Simulation summary

We ran ωB97X-D3(BJ) on gaseous Li(OH) (name: hydroxolithium) and found that its internuclear separation R(Li–O) is 1.579 angstrom.

When gaseous [Li(OiPr)]2 is calculated with PBE0-D3(BJ), the R(Li-O), central atom-ligand is 1.773 angstrom, the intrinsic atomic orbital (IAO) charge of the central Li atom is 0.87 e, the Bader partial charge on the Li centre is 0.90 e and the distance between the two central atoms is 2.243 angstrom.

When gaseous Li(dmae)⁺ (doublet, cation of: (2-dimethylaminoethoxo)lithium) is calculated with ωB97X-D3(BJ), the internuclear separation R(Li–O) is 1.937 angstrom, the internuclear separation R(Li–N) is 1.997 angstrom and the θ_N-Li-O is 90 degrees.

When gaseous Li(OH)⁺ (doublet, cation of: hydroxolithium) is calculated with ωB97X-D3(BJ), the internuclear separation R(Li–O) is 1.900 angstrom.

We ran ωB97X-D3(BJ) on gaseous Li(OAc)⁻ (doublet, anion of: (acetato)lithium) (remark: more diffuse functions might bind the anion more) and found that its r(Li-O) (center to ligand) is 1.927 angstrom and its ∠O–Li–O is 70 degrees.